Computed values

compound  case  method  distance between Gd and its nearest neighbor Te in the 0 charge state [Å]  Gd displacement from the ideal lattice site, charge state 0 [Å]
monoclinic As2Te3  Gd_As center, on the 4i site with 3 Te neighbours at a mean 2.67 Å  DD-RSH-CAM  3.05  0.83